Calculated properties

alpha-Al2O3 [R-3c], Ga on Al's site next to interstitial O, charge +1, spin 1/2, about C1 symmetry, nucleus: Al with 6 O at 1.80 to 2.03 Å, 2.77 Å from the atom with the most spin by DD-PBE0 on HSE06 geometries -> quadrupole coupling eQVzz/h of ²⁷Al 4.80 MHz, net spin on the atom (in its Voronoi cell) 0.001 electrons
AlN, potassium replacing aluminum, charge -1, spin 1/2, about Cs symmetry, nucleus: Al with 4 N at 1.88 to 1.90 Å, 3.2 Å from the atom with the most spin, mean of 2 alike by DD-PBE0 on HSE06 geometries -> quadrupole coupling eQVzz/h of ²⁷Al 2.26 MHz, net spin on the atom (in its Voronoi cell) -0.001 electrons